Si(nPr)(OMe)3 adsorbed on Si(100)-(2×1), with one Cl on each dimer atom, intact molecule, surface coverage 0.42 nm^-2 by r2SCAN+rVV10 → shortest non-bonded adsorbate O to surface Cl distance 3.03 Å